CuAl5Te8 [C2]; r2SCAN+rVV10; n-type DOS effective mass: 0.41 m_e; electron effective density of states (Nc) at 300 K: 6.5e+18 per cm³; E_CB2 − E_CB1: 0.29 eV; valence-band hole effective mass: 0.75 m_e; density of states effective mass of holes: 1.7 m_e; VB effective density of states at 300 K: 5.3e+19 per cm³
Cs4MnSbCl12 [P4/mmm, #123]; r2SCAN+U+rVV10; n-type DOS effective mass: 1.4 m_e; electron effective density of states (Nc) at 300 K: 4.1e+19 per cm³; energy of the next same-spin conduction band above the lowest conduction band: 0.27 eV; valence-band hole effective mass: 9.8 m_e; density of states effective mass of holes: 6.2 m_e; VB effective density of states at 300 K: 3.8e+20 per cm³